Calculated properties

Fm-3m Al(111) on Fm-3m Rb2S(111); r2SCAN+rVV10 (remark: this method failed a lab check: work of separation); work of separation per unit area: 0.420 J/m^2
ZnCr2O4 (100) deposited on Sr3P4 (110); r2SCAN+rVV10 with HSE06 band edges; barrier height for holes going from the film to the substrate: -1.87 eV; barrier height for electrons going from the substrate to the film: 0.889 eV
Mo3Te4 (space group R-3); DFT-r2SCAN; crystallographic density Dx: 7.17 g cm⁻³; energy relative to the most stable decomposition products: -42 meV per atom; cohesion energy: 4.01 eV atom⁻¹; DOS at the Fermi level: 0.31 per eV per atom
SrSe (100) on a SrS2 (112) substrate, coincidence cell 2; r2SCAN+rVV10; work of separation per unit area: 0.627 J/m^2; shortest interatomic distance across the interface: 2.89 Å; potential step due to the interface dipole: -0.0727 eV
RbH (100) deposited on InN (10-10), coincidence cell 2; r2SCAN+rVV10 with HSE06 band edges; barrier height for holes going from the film to the substrate: -0.890 eV; barrier height for electrons going from the substrate to the film: 2.33 eV
Au (111)/Bi2O2Se (101) interface, coincidence cell 2; r2SCAN+rVV10 with HSE06 band edges (remark: this method failed a lab check: a barrier's change between two metals on one substrate); barrier height ΦBn: 0.232 eV; barrier height ΦBp: 0.716 eV
tetragonal ZrO2 (001) deposited on Ca2Ta2O7 (110), coincidence cell 3; r2SCAN+rVV10 with HSE06 band edges; barrier height for holes going from the film to the substrate: -1.40 eV; barrier height for electrons going from the substrate to the film: 0.583 eV
Pd3S (110) on a MgCu2 (100) substrate; r2SCAN+rVV10; work of separation per unit area: 3.31 J/m^2; shortest interatomic distance across the interface: 2.27 Å; Φ(film) − Φ(substrate): 1.22 eV
Sb (01-15)/SrCu2O2 (101) interface; r2SCAN+rVV10 with HSE06 band edges (remark: this method failed a lab check: a barrier's change between two metals on one substrate); barrier height ΦBn: 1.90 eV; barrier height ΦBp: 1.19 eV
Ir (100)/InGaP2 (112) [zincblende (110)] interface; r2SCAN+rVV10 with HSE06 band edges (remark: this method failed a lab check: a barrier's change between two metals on one substrate); barrier height ΦBn: 0.490 eV; barrier height ΦBp: 1.29 eV
Gd3Si5/InP (110) metal-semiconductor junction; r2SCAN with HSE06 band edges (remark: this method failed a lab check: a barrier's change between two contacts on one III–V crystal; this method failed a lab check: a barrier's change between two nitrides or other such compounds on Si or Ge; 4f levels left out); barrier height ΦBn: -0.0871 eV; barrier height ΦBp: 1.42 eV
MoSe2 (0001) deposited on BaMg2Bi2 (0001); r2SCAN+rVV10 with HSE06 band edges; barrier height for holes going from the film to the substrate: -1.49 eV; barrier height for electrons going from the substrate to the film: -0.655 eV